Simulation summary

* CaMgPt2 (space group Pmmm): r2SCAN free-carrier plasma energy without interband screening 6.20 eV, lowest principal unscreened plasma frequency 5.13 eV, lowest bulk plasmon energy 10.11 eV, −ε1/ε2 at 633 nm 0.90, solar-weighted absorptance of an optically thick sample 30 %, luminous transmittance of a 10 nm thick film 30 %
* Sc4Pd7Ge6 (space group Im-3m): r2SCAN free-carrier plasma energy without interband screening 2.65 eV, lowest bulk plasmon energy 15.97 eV, −ε1/ε2 at 633 nm 0.31, solar-weighted absorptance of an optically thick sample 42 %, luminous transmittance of a 10 nm thick film 32 %, average interband contribution to Im(ε) in the 800–2500 nm range 42
* SrPt2In3 (space group Cmcm): r2SCAN free-carrier plasma energy without interband screening 4.31 eV, lowest principal unscreened plasma frequency 3.01 eV, lowest bulk plasmon energy 11.69 eV, solar-weighted absorptance of an optically thick sample 42 %, luminous transmittance of a 10 nm thick film 25 %, energy width ΔE of the hyperbolic window 0.00 eV
* ZrCo5B2 (space group Immm): r2SCAN free-carrier plasma energy without interband screening 3.53 eV, lowest principal unscreened plasma frequency 2.96 eV, lowest bulk plasmon energy 19.59 eV, −ε1/ε2 at 633 nm 0.00, solar-weighted absorptance of an optically thick sample 38 %, luminous transmittance of a 10 nm thick film 18 %
* TiCuGaGe (space group P4/nmm): r2SCAN free-carrier plasma energy without interband screening 4.83 eV, lowest principal unscreened plasma frequency 4.41 eV, lowest bulk plasmon energy 16.57 eV, solar-weighted absorptance of an optically thick sample 42 %, luminous transmittance of a 10 nm thick film 22 %, energy width ΔE of the hyperbolic window 0.00 eV
* CaRhAs2 (space group P4/nmm): r2SCAN free-carrier plasma energy without interband screening 5.14 eV, lowest principal unscreened plasma frequency 1.26 eV, lowest bulk plasmon energy 16.55 eV, solar-weighted absorptance of an optically thick sample 40 %, luminous transmittance of a 10 nm thick film 32 %, energy width ΔE of the hyperbolic window 0.71 eV
* YCu2Ga5 (space group Immm): r2SCAN free-carrier plasma energy without interband screening 5.27 eV, lowest principal unscreened plasma frequency 4.39 eV, lowest bulk plasmon energy 14.19 eV, −ε1/ε2 at 633 nm 0.15, solar-weighted absorptance of an optically thick sample 31 %, luminous transmittance of a 10 nm thick film 11 %
* La5PTe4 (space group I4/mmm): r²SCAN+rVV10 free-carrier plasma energy without interband screening 3.81 eV, lowest principal unscreened plasma frequency 2.82 eV, lowest bulk plasmon energy 10.43 eV, solar-weighted absorptance of an optically thick sample 58 %, luminous transmittance of a 10 nm thick film 69 %, energy width ΔE of the hyperbolic window 0.00 eV
* NbAu (space group P4/mmm): r2SCAN free-carrier plasma energy without interband screening 6.90 eV, lowest principal unscreened plasma frequency 5.52 eV, lowest bulk plasmon energy 13.29 eV, −ε1/ε2 at 633 nm 0.37, solar-weighted absorptance of an optically thick sample 34 %, luminous transmittance of a 10 nm thick film 27 %
* MnIrCuGa (space group F-43m): r2SCAN free-carrier plasma energy without interband screening 4.47 eV, lowest bulk plasmon energy 15.20 eV, solar-weighted absorptance of an optically thick sample 42 %, luminous transmittance of a 10 nm thick film 23 %, average interband contribution to Im(ε) in the 800–2500 nm range 33
* Ni4Zn5 (space group I4/mmm): r2SCAN free-carrier plasma energy without interband screening 4.95 eV, lowest principal unscreened plasma frequency 4.62 eV, lowest bulk plasmon energy 13.33 eV, −ε1/ε2 at 633 nm 0.34, solar-weighted absorptance of an optically thick sample 36 %, luminous transmittance of a 10 nm thick film 31 %
* ScPtIn (space group Pnma): r2SCAN free-carrier plasma energy without interband screening 3.58 eV, lowest principal unscreened plasma frequency 3.04 eV, lowest bulk plasmon energy 12.17 eV, solar-weighted absorptance of an optically thick sample 43 %, luminous transmittance of a 10 nm thick film 26 %, energy width ΔE of the hyperbolic window 0.00 eV
* Ca2AuTe (space group Cmcm): r²SCAN+rVV10 free-carrier plasma energy without interband screening 3.11 eV, lowest principal unscreened plasma frequency 0.92 eV, lowest bulk plasmon energy 1.35 eV, optical transparency window width ΔE above the plasmon 0.00 eV, solar-weighted absorptance of an optically thick sample 64 %, luminous transmittance of a 10 nm thick film 53 %
* Ba2AgSb3 (space group Fmmm): r²SCAN+rVV10 free-carrier plasma energy without interband screening 2.44 eV, lowest principal unscreened plasma frequency 1.23 eV, lowest bulk plasmon energy 10.51 eV, solar-weighted absorptance of an optically thick sample 58 %, luminous transmittance of a 10 nm thick film 32 %, energy width ΔE of the hyperbolic window 0.00 eV
* ScAg2Al (space group P6_3/mmc): r2SCAN free-carrier plasma energy without interband screening 4.32 eV, lowest principal unscreened plasma frequency 3.29 eV, lowest bulk plasmon energy 11.97 eV, solar-weighted absorptance of an optically thick sample 44 %, luminous transmittance of a 10 nm thick film 27 %, energy width ΔE of the hyperbolic window 0.00 eV
* Zr3NiIr2Zn3 (space group P-62m): r2SCAN free-carrier plasma energy without interband screening 3.87 eV, lowest principal unscreened plasma frequency 2.99 eV, lowest bulk plasmon energy 15.06 eV, solar-weighted absorptance of an optically thick sample 39 %, luminous transmittance of a 10 nm thick film 18 %, energy width ΔE of the hyperbolic window 0.00 eV